DFT results

compound	case	theory	remark	result
bare W(110)	reaction MoF6 → MoF5* + F* at a full inhibitor layer of ethanol (bound by EtOH → C2H5O* + ½ H2; 6.7 per nm²), 1.48 nm² cell	optB88-vdW//r2SCAN+rVV10	not checked against measurements; from a constrained structure, not a true saddle; the top may be a constrained point on the way into the layer	energy of the transition state with respect to the separated reactants -0.98 eV; ETS(inhibited) − ETS(uninhibited), each at its best site 1.73 eV
clean (100)-oriented TiN surface	reaction [C6H6N]* + ZrCp(NMe2)3 → NMe2* + [C6H6N]Zr(C5H5)(NMe2)2* (ZrCp(NMe2)3 = (cyclopentadienyl)tris(dimethylamido)zirconium) at a full inhibitor layer of aniline (bound by aniline → C6H6N* + ½ H2; 4.5 per nm²), less one molecule per cell,, supercell area 1.78 nm², p_gas = 10 Pa	transition-state theory on optB88-vdW//r2SCAN+rVV10	not checked against measurements; a product has no bond to the surface, and might desorb; other bonds change too; with estimated vibrations	log10 of the net turnover frequency in s⁻¹ at 150 °C, neglecting competing reactions -22.9; log10 of the net turnover frequency in s⁻¹ at 250 °C, neglecting competing reactions -19.8; log10 of the net turnover frequency in s⁻¹ at 350 °C, neglecting competing reactions -17.8
molybdenum (110) surface with an ordered (2×1) oxygen adlayer in three-fold hollows at half-monolayer coverage	reaction HfCl4 → HfCl3* + Cl* at a full inhibitor layer of butanethiol (bound by BuSH → C4H9S* + ½ H2; 5.0 per nm²), less one molecule per cell,, supercell area 1.82 nm², p_gas = 10 Pa	transition-state theory on optB88-vdW//r2SCAN+rVV10	not checked against measurements; from a constrained structure, not a true saddle; the inhibitors move aside, over an unknown barrier; the product can fall back, so it assumes a further step that takes 1 s; the reference layer relaxed to a lower form; the top may be a constrained point on the way into the layer; with estimated vibrations	log10 of the net turnover frequency in s⁻¹ at 150 °C, neglecting competing reactions -4.5; log10 of the net turnover frequency in s⁻¹ at 250 °C, neglecting competing reactions -6.2; log10 of the net turnover frequency in s⁻¹ at 350 °C, neglecting competing reactions -7.4
amorphous Al2O3 with 7.2 OH per nm², carrying the product of O-H* + MoCp2H2 → O-MoH2(C5H5)* + CpH	reaction MoH2(C5H5)* + H2 → MoH3* + CpH, supercell area 1.11 nm², p_gas = 10 Pa	transition-state theory on rev-vdW-DF2//r2SCAN+rVV10	not checked against measurements; a lower path may exist; a spin crossing wasn't calculated; one patch of a glass that a learned potential made; the slab has a lower form	Arrhenius activation energy of the reaction from the adsorbed state at 250 °C 1.33 eV; log10 of the forward rate constant from the adsorbed state (s⁻¹) at 250 °C -2.9; decadic logarithm of the reverse reaction rate constant, k in s⁻¹, at 250 °C 6.3; log10(forward TOF / s⁻¹) at 250 °C, without the back reaction -10.4
amorphous SiO₂ surface bearing 4.1 OH groups per nm²	reaction O-[C3H9Si]* + TiBr4 → O-TiBr3* + [C3H9Si]Br at a full inhibitor layer of (dimethylamino)trimethylsilane (bound by SiMe3(NMe2) + H* → SiC3H9* + C2H7N; 2.8 per nm²), less one molecule per cell,, supercell area 1.45 nm², p_gas = 10 Pa	transition-state theory on rev-vdW-DF2//r2SCAN+rVV10	not checked against measurements; one patch of a glass that a learned potential made; the slab has a lower form; with estimated vibrations	log10 of the net turnover frequency in s⁻¹ at 250 °C, neglecting competing reactions -16.6; log10 of the net turnover frequency in s⁻¹ at 400 °C, neglecting competing reactions -13.0; log10 of the net turnover frequency in s⁻¹ at 550 °C, neglecting competing reactions -10.6
monoclinic HfO₂(001) (aminated, bridging NH₂: 3.8 nm⁻², bridging OH: 3.8 nm⁻²)	reaction O-H* + Ru(EtCp)2 → O-Ru(EtCp)* + EtCpH (Ru(EtCp)2 = bis(ethylcyclopentadienyl)ruthenium), supercell area 1.06 nm², p_gas = 10 Pa	transition-state theory on optB88-vdW//r2SCAN+rVV10	r2SCAN+rVV10 missed its lab check on sticking probabilities; a higher saddle may lie on the way; crowded by its periodic images; the slab has a lower form	Arrhenius activation energy of the reaction from the adsorbed state at 250 °C 2.14 eV; log10 of the forward rate constant from the adsorbed state (s⁻¹) at 250 °C -7.4; decadic logarithm of the reverse reaction rate constant, k in s⁻¹, at 250 °C 6.0; lg of the reactive collision probability at the surface at 250 °C -15.5
AlN(0001), with NH2 on three in four of the top Al atoms and NH3 on the rest, carrying the product of Ru(dmbd)(CO)3 → Ru(dmbd)(CO)2* + CO	H2 adsorbed, surface cell area 1.00 nm²	rev-vdW-DF2//r2SCAN+rVV10	not checked against measurements; the polar slab has an unscreened field; the precursor's own reaction is doubtful	E_ads of the molecule (negative = bound) -0.08 eV
clean Cu(111)	reaction HfCpCl3 → Hf(C5H5)Cl2* + Cl* (HfCpCl3 = trichloro(cyclopentadienyl)hafnium) at a full inhibitor layer of acetic acid (bound by AcOH → C2H3O2* + ½ H2; 6.7 per nm²), supercell area 1.48 nm², p_gas = 10 Pa	transition-state theory on rev-vdW-DF2//r2SCAN+rVV10	not checked against measurements; an unconfirmed saddle; the inhibitors move aside, over an unknown barrier; the product can fall back, so it assumes a further step that takes 1 s; with estimated vibrations	log10 of the net turnover frequency in s⁻¹ at 150 °C, neglecting competing reactions -11.4; log10 of the net turnover frequency in s⁻¹ at 250 °C, neglecting competing reactions -9.6; log10 of the net turnover frequency in s⁻¹ at 350 °C, neglecting competing reactions -9.8
amorphous WO₃ with 4.1 × 10¹⁴ OH/cm² (model of W native oxide)	reaction Ru(PhEt)(Et-chd) → Ru(PhEt)* + Et-chd (Ru(PhEt)(Et-chd) = (1-ethyl-1,4-cyclohexadiene)(ethylbenzene)ruthenium), supercell area 1.46 nm², p_gas = 10 Pa	transition-state theory on optB88-vdW//r2SCAN+rVV10	r2SCAN+rVV10 missed its lab check on sticking probabilities; a lower path may exist; an upper limit; from a constrained structure, not a true saddle; one patch of a glass that a learned potential made; with estimated vibrations	lg of the reactive collision probability at the surface at 250 °C -2.0
amorphous MoO₃ with 4.1 × 10¹⁴ OH/cm² (model of Mo native oxide)	reaction O-H* + HfCl4 → O-HfCl3* + HCl at a full inhibitor layer of pyridine (bound by pyridine → C5H4N* + H*; 2.0 per nm²), surface cell area 1.46 nm²	optB88-vdW//r2SCAN+rVV10	not checked against measurements; a structure isn't fully relaxed; one patch of a glass that a learned potential made	energy change of reaction from isolated reactants to adsorbed products -1.64 eV
hydroxylated monoclinic ZrO2(-111), with 4.5 bridging OH per nm², carrying the product of O-H* + Ru(EtCp)(dmpd) → O-Ru(EtCp)* + Hdmpd	reaction Ru(EtCp)* + H2 → RuH* + EtCpH, supercell area 1.33 nm², p_gas = 10 Pa	transition-state theory on HSE06-D3(BJ)//r2SCAN+rVV10	not checked against measurements; a barrierless path may exist; from a constrained structure, not a true saddle; includes a rearrangement of the surface; with estimated vibrations	log10 of the net turnover frequency in s⁻¹ at 150 °C, neglecting competing reactions -24.9; log10 of the net turnover frequency in s⁻¹ at 250 °C, neglecting competing reactions -18.7; log10 of the net turnover frequency in s⁻¹ at 350 °C, neglecting competing reactions -14.5; log10 of the net turnover frequency in s⁻¹ at 450 °C, neglecting competing reactions -11.5
clean Ru(0001)	reaction HfCp2Me2 → C12H15Hf* + H* (by C-H scission; HfCp2Me2 = bis(cyclopentadienyl)dimethylhafnium) at a full inhibitor layer of 3-hexyne (bound by hexyne → C6H9* + ½ H2; 3.2 per nm²), surface cell area 1.57 nm²	r2SCAN+rVV10	not checked against measurements; the inhibitors move aside, over an unknown barrier	energy of the transition state with respect to the separated reactants 2.12 eV; activation energy from the adsorbed state 2.80 eV; ETS(inhibited) − ETS(uninhibited), each at its best site 3.51 eV; energy change of reaction from isolated reactants to adsorbed products 1.16 eV
clean Pt(111)	reaction Hf(OiPr)4 → Hf(OiPr)3* + OiPr* (Hf(OiPr)4 = tetraisopropoxohafnium), surface cell area 1.67 nm²	rev-vdW-DF2//r2SCAN+rVV10	r2SCAN+rVV10 missed its lab check on barriers; its electronic state is in doubt; the saddle may be that of another motion	activation energy from the adsorbed state 0.74 eV; energy of the transition state with respect to the separated reactants -1.54 eV
disordered RuO2 layer on Ru(0001), with 3.8 OH per nm² (a model of ruthenium's native oxide)	reaction [C4H9S]* + Ru(EtCp)2 → EtCp* + [C4H9S]Ru(EtCp) (Ru(EtCp)2 = bis(ethylcyclopentadienyl)ruthenium) at a full inhibitor layer of butanethiol (bound by BuSH + OH* → C4H9S* + H2O; 3.8 per nm²), less one molecule per cell,, 1.57 nm² cell	r2SCAN+rVV10	not checked against measurements; from a constrained structure, not a true saddle; one patch of a glass that a learned potential made; the reference layer relaxed to a lower form	activation energy from the adsorbed state 2.98 eV
(0001) surface of wurtzite CoO bearing 5.7 bridging OH groups per square nanometre, representing cobalt native oxide	reaction MoCl5 → MoCl4* + Cl* at a full inhibitor layer of butylphosphonic acid (bound by BuPO3H2 → PC4H10O3* + H*; 2.8 per nm²), surface cell area 1.40 nm²	optB88-vdW//r2SCAN+rVV10	not checked against measurements; from a constrained structure, not a true saddle; this method nearly closes the oxide's gap	energy of the transition state with respect to the separated reactants -0.84 eV; activation energy from the adsorbed state 1.16 eV; ETS(inhibited) − ETS(uninhibited), each at its best site 3.12 eV
β-Si3N4(0001) with 6.0 OH and 6.0 NH per nm², carrying the product of O-H* + RuCpEt(CO)2 → O-Ru(C5H5)(CO)2* + C2H6	reaction Ru(C5H5)(CO)2* + H2 → RuH(C5H5)(CO)2* + H* (with that H on an atom that held the fragment), 1.50 nm² cell, gas at 10 Pa	transition-state theory on optB88-vdW//r2SCAN+rVV10	not checked against measurements; a by-product's leaving isn't counted; a product has no bond to the surface, and might desorb; other bonds change too; the slab has a lower form	log10 of the net turnover frequency in s⁻¹ at 150 °C, neglecting competing reactions -13.1; log10 of the net turnover frequency in s⁻¹ at 250 °C, neglecting competing reactions -9.9; log10 of the net turnover frequency in s⁻¹ at 350 °C, neglecting competing reactions -7.8; log10 of the net turnover frequency in s⁻¹ at 450 °C, neglecting competing reactions -7.6
hydroxylated hexagonal La2O3(0001), with 10.0 OH per nm²	tricarbonyl(trimethylenemethane)ruthenium adsorbed on a full inhibitor layer of aniline (bound by aniline + OH* → C6H6N* + H2O; 3.3 per nm²), less one molecule per cell,, 1.20 nm² cell, gas at 10 Pa	transition-state theory on ωB97M-V//r2SCAN+rVV10	not checked against measurements; the slab has a lower form; the surface has many forms, and lower ones may exist; with estimated vibrations	log10 θeq of the intact molecule at 250 °C, neglecting reactions -5.6